Simulation summary

Formula	Symmetry	System	Functional	Remark	Result
ZrMoSi	I4/mmm	-	GGA-PBEsol	-	lowest optical phonon at the zone centre (negative if imaginary) 140.2 cm⁻¹
C2F6Se	P21/m	pressurized to 3 GPa	B3LYP	-	calculated smallest direct gap 4.625 eV
CdHg3S4	Pmm2	-	Stillinger-Weber (force field)	-	volume 25.1 Å³/atom
FrLi3S2	P-3m1	-	GGA-PBEsol	-	bulk modulus 8 GPa
C6H10Cl4N4Ni	P-1	-	rVV10	-	calculated smallest direct gap 0.845 eV
MoSn4S8Se2	P3m1	-	r2SCAN+rVV10	-	energy of formation -0.53 eV/atom
FeNi3S4	P-43m	-	GGA-PBEsol	-	energy of formation -0.50 eV/atom
BaSn6	Cmcm	-	PET-OMAD-S (machine-learned potential)	without LO-TO splitting	top optical phonon 168 cm-1
SrBaHfVO6	F-43m	FM	GGA-PBEsol	-	density of states within about 0.4 eV of the Fermi level 0.308 states/eV per atom; spin polarisation near the Fermi level 82.34 %; largest spin moment on one atom 0.905 μB
Sr3ZnO4	Pm-3m	-	HSE03	-	volume 15.7 Å³/atom
Mg2Pt4B	Cmmm	(001) in-plane biaxial strain of -3%	MS-PBEl	-	density of states within about 0.2 eV of the Fermi level 0.301 states/eV per atom
Ca3ZnO4	Amm2	-	HSE	doubtful: two programs disagree under PBEsol	energy of formation -2.49 eV/atom